With RPBE, we obtain for a Si dangling bond (backed by three O) near the interface of SiO2 on Si(001) (model 2) (2.6 Å into the amorphous SiO2 from interface 1, total charge 0, reaction: among the atoms of Si• + HCl, a step that breaks H-Cl and Si-H and forms Si-H and Si-Cl) (remark: one path at one site in one model; a more direct path may be much lower; not checked against measurements) a barrier for the forward reaction of 1.45 eV and an ETS − EFS of 0.48 eV.
With HSE, we obtain for a regular Si-Si bond near the interface of Si4O5N2 on Si(001) (1.0 Å into the Si from interface 1, total charge 0, reaction: Si-Si + HF → Si-F + H-Si) (remark: one path at one site in one model; not checked against measurements) a barrier for the forward reaction of 1.50 eV, an ETS − EFS of 1.94 eV and a reaction energy ΔEr (EFS − EIS) of -0.44 eV.
Calculations on an As DB with one Al, one Ga and one In back bond near the Al2O3/As-terminated In0.5Ga0.5As(001) interface (1.0 Å into the In0.5Ga0.5As from interface 2, the lower As-terminated (001) face of In0.5Ga0.5As against Al2O3, total charge +1, reaction: As-H + H in a bond of the channel → bare As + H2) with HISS (remark: one path at one site in one model; the bonds that change differ from those named; more than one step, with one saddle converged; a lower spin state wasn't relaxed; not checked against measurements) yield a barrier for the forward reaction of 2.49 eV and an ETS − EFS of 0.90 eV.
With RPBE, we obtain for a near-interface Ga dangling bond with three N back-bonds at SiO2 on both polar faces of Al0.25Ga0.75N (0.6 Å into the Al0.25Ga0.75N from interface 1, the metal face, (0001), of Al0.25Ga0.75N against SiO2, total charge 0, reaction: Ga• + H2O → Ga-OH + H) (remark: one path at one site in one model; the released atom ends up bonded, not free; may include a change elsewhere in the stack; the reactants have a lower arrangement; not checked against measurements) a barrier for the forward reaction of 1.47 eV.
Calculations on a Ge dangling bond with mixed back-bonding (two Si, one Ge) near SiO2-covered relaxed Si0.25Ge0.75(001) (1.4 Å into the Si0.25Ge0.75 from interface 1, total charge +1, reaction: Ge-H + H in a bond of the channel → bare Ge + H2) with HSE (remark: one path at one site in one model; the reactants have a lower arrangement; this method missed its lab check) yield a barrier for the forward reaction of 0.80 eV and a reaction energy ΔEr (EFS − EIS) of -0.09 eV.
With r²SCAN, we obtain for near-interface oxygen vacancy in a-Al2O3/a-InGaZnO4 (6.4 Å into the amorphous InGaZnO4 from interface 1, total charge 0, reaction: the O vacancy + H2 → 2 H on its cations) (remark: one path at one site in one model; an end point may not be fully relaxed; more than one step, with one saddle converged; not checked against measurements) a barrier for the forward reaction of 1.49 eV.
With HISS, we obtain for an O vacancy near the interface of monoclinic HfO2(001) on amorphous SiO2 (0.7 Å into the monoclinic HfO2 from interface 1, total charge +1, reaction: H in the O vacancy → the vacancy + H on a nearby anion) (remark: one path at one site in one model; not checked against measurements) a barrier for the forward reaction of 3.63 eV.
Calculations on an O-vacancy defect near the Hf0.5Zr0.5O2(100) (orthorhombic)/SiO2 (amorphous) interface (0.6 Å into the amorphous SiO2 from interface 1, total charge +1, reaction: H in the O vacancy → the vacancy + H on a nearby anion) with r²SCAN (remark: one path at one site in one model; not checked against measurements) yield a barrier for the forward reaction of 2.39 eV, an ETS − EFS of 0.40 eV and a reaction energy ΔEr (EFS − EIS) of 1.99 eV.
Calculations on a Si dangling bond (backed by three Si) near the interface of HfO2/SiO2 on Si(001) (0.6 Å into the Si from interface 4, the lower (001) face of Si against SiO2, total charge 0, reaction: Si• + HF → Si-F + H) with LC-ωPBE (remark: one path at one site in one model; the released atom ends up bonded, not free; the reactants have a lower arrangement; not checked against measurements) yield a barrier for the forward reaction of 1.64 eV and a reaction energy ΔEr (EFS − EIS) of 0.13 eV.
With HISS, we obtain for a Ge dangling bond with mixed back-bonding (two Si, one Ge) near SiO2-covered relaxed Si0.5Ge0.5(001) (0.9 Å into the Si0.5Ge0.5 from interface 1, total charge +1, reaction: Ge-H + H in a bond of the channel → bare Ge + H2) (remark: one path at one site in one model; the same calculation in HSE06 missed its lab check) a barrier for the forward reaction of 1.34 eV, an ETS − EFS of 0.57 eV and a reaction energy ΔEr (EFS − EIS) of 0.78 eV.
Calculations on near-interface oxygen vacancy in a-Al2O3/a-InGa3Zn2O8 (6.7 Å into the amorphous InGa3Zn2O8 from interface 2, total charge 0, reaction: the O vacancy + H2 → 2 H on its cations) with RPBE (remark: one path at one site in one model; not checked against measurements) yield a barrier for the forward reaction of 1.16 eV, an ETS − EFS of 0.69 eV and a reaction energy ΔEr (EFS − EIS) of 0.47 eV.
With RPBE, we obtain for non-defect Al-O bond near the interface of a-SiO2 covered by a-Al2O3 (0.6 Å into the amorphous Al2O3 from interface 1, total charge 0, reaction: Al-O + H2 → Al-H + H-O) (remark: one path at one site in one model; not checked against measurements) a barrier for the forward reaction of 1.95 eV, an ETS − EFS of 0.82 eV and a reaction energy ΔEr (EFS − EIS) of 1.13 eV.
With HISS, we obtain for an unbroken, regular In-O bond in the vicinity of the a-SiO2-on-a-InGaZnO4 interface (model no. 2) (0.4 Å into the amorphous SiO2 from interface 1, total charge 0, reaction: among the atoms of In-O + HCl, a step that breaks In-O, In-O and In-O and forms In-O, In-O, In-Cl and Zn-O) (remark: one path at one site in one model; a more direct path may be much lower; an end point may not be fully relaxed; may include a change elsewhere in the stack; more than one step, with one saddle converged; not checked against measurements) a barrier for the forward reaction of 0.73 eV.
With r²SCAN, we obtain for a Ga dangling bond (backed by three N) near the interface of SiO2 on the polar faces of GaN (0.7 Å into the GaN from interface 1, the Ga face, (0001), of GaN against SiO2, total charge 0, reaction: Ga• + H2O → Ga-OH + H) (remark: one path at one site in one model; the released atom ends up bonded, not free; may include a change elsewhere in the stack; not checked against measurements) a barrier for the forward reaction of 1.56 eV.
With r²SCAN, we obtain for a Si dangling bond (backed by three Si) near the interface of SiO2 on Si0.75Ge0.25(001) strained to Si (0.8 Å into the Si0.75Ge0.25 from interface 2, total charge 0, reaction: Si• + HF → Si-F + H) (remark: one path at one site in one model; the released atom ends up bonded, not free; not checked against measurements) a barrier for the forward reaction of 1.03 eV.
With LC-ωPBE, we obtain for a Si DB (back bonds: 2 Ge, 1 Si) near the HfO2/SiO2/Si0.75Ge0.25(001) interface (Si0.75Ge0.25 pseudomorphic to Si) (0.6 Å into the Si0.75Ge0.25 from interface 4, the lower (001) face of Si0.75Ge0.25 against SiO2, total charge 0, reaction: Si• + H2O → Si-OH + H) (remark: one path at one site in one model; the released atom ends up bonded, not free; may include a change elsewhere in the stack; not checked against measurements) a barrier for the forward reaction of 1.30 eV, an ETS − EFS of 1.48 eV and a reaction energy ΔEr (EFS − EIS) of -0.18 eV.
With RPBE, we obtain for a •Si≡C_3 centre near the polar-face 4H-SiC/SiO2 interface (0.8 Å into the 4H-SiC from interface 1, the Si face, (0001), of 4H-SiC against SiO2, total charge 0, reaction: Si• + NH3 → Si-NH2 + H) (remark: one path at one site in one model; an end point may not be fully relaxed; more than one step, with one saddle converged; the path dips below its start; not checked against measurements) a barrier for the forward reaction of 2.20 eV.
Calculations on a regular Al-O bond near the interface of amorphous Al2O3 on amorphous In3GaZn2O8 (2.8 Å into the amorphous Al2O3 from interface 2, total charge 0, reaction: among the atoms of Al-O + HF, a step that breaks O-Al, Al-O, Al-O and O-H and forms Al-O, Al-O and O-H) with r²SCAN (remark: one path at one site in one model; a more direct path may be much lower; an end point may not be fully relaxed; more than one step, with one saddle converged; not checked against measurements) yield a barrier for the forward reaction of 0.55 eV and an ETS − EFS of 0.96 eV.
Calculations on V_O defect in the interface region of Al2O3 on GaN(0001) (1.1 Å into the amorphous Al2O3 from interface 1, the Ga face, (0001), of GaN against Al2O3, total charge +1, reaction: H in the O vacancy → the vacancy + H on a nearby anion) with r²SCAN (remark: one path at one site in one model; not checked against measurements) yield a barrier for the forward reaction of 1.89 eV, an ETS − EFS of 0.62 eV and a reaction energy ΔEr (EFS − EIS) of 1.26 eV.
Calculations on near-interface trivalent silicon (two Si back bonds, one O back bond), Al2O3 on Si(001) (0.6 Å into the Si from interface 2, the lower (001) face of Si against Al2O3, total charge 0, reaction: Si• + H2O → Si-OH + H) with RPBE (remark: one path at one site in one model; a route with other bond changes is lower; the released atom ends up bonded, not free; not checked against measurements) yield a barrier for the forward reaction of 1.41 eV.
With RPBE, we obtain for non-defect Ga-O bond near the interface of a-InGa3Zn2O8 covered by a-HfO2 (2.2 Å into the amorphous InGa3Zn2O8 from interface 1, total charge 0, reaction: Ga-O + H2O → Ga-OH + H-O) (remark: one path at one site in one model; may include a change elsewhere in the stack; not checked against measurements) a barrier for the forward reaction of 0.66 eV, an ETS − EFS of 0.59 eV and a reaction energy ΔEr (EFS − EIS) of 0.07 eV.
Calculations on an unsaturated bond on a Ge atom bonded to three other Ge atoms, close to the interface of HfO2 on Ge(001) (0.7 Å into the Ge from interface 2, the lower (001) face of Ge against HfO2, total charge 0, reaction: Ge• + H2 → Ge-H + H) with LC-ωPBE (remark: one path at one site in one model; the released atom ends up bonded, not free; an end point may not be fully relaxed; may include a change elsewhere in the stack; more than one step, with one saddle converged; the path dips below its start; not checked against measurements) yield a barrier for the forward reaction of 0.74 eV.
With HSE, we obtain for near-interface oxygen vacancy in a-HfO2/a-InGaZnO4 (2.6 Å into the amorphous InGaZnO4 from interface 2, total charge 0, reaction: the O vacancy + H2 → 2 H on its cations) (remark: one path at one site in one model; not checked against measurements) a barrier for the forward reaction of 0.58 eV, an ETS − EFS of 1.13 eV and a reaction energy ΔEr (EFS − EIS) of -0.55 eV.
With HSE, we obtain for near-interface oxygen vacancy in a-ZrO2/a-SiO2 (1.5 Å into the amorphous SiO2 from interface 1, total charge +1, reaction: H in the O vacancy → the vacancy + H on a nearby anion) (remark: one path at one site in one model; may include a change elsewhere in the stack; not checked against measurements) a barrier for the forward reaction of 2.52 eV, an ETS − EFS of 0.46 eV and a reaction energy ΔEr (EFS − EIS) of 2.06 eV.